Crystal  Case  Theory  Remark  Average reaction energy per molecule [eV]
amorphous HfO2 with 6.7 OH/nm²  full inhibitor layer of CF3C2H4SH (bound by CF3C2H4SH + OH* → C3H4SF3* + H2O), 1.19 nm² cell, 3.3 molecules per nm²  r²SCAN+rVV10  this method missed its lab check on layers' densities and losses; one patch of a glass that a learned potential made  -0.15